Calculated properties

## ZrRb2I3Br3 (R-3m), under 2 GPa pressure
HSE06 results
calculated minimum direct band gap: 2.637 eV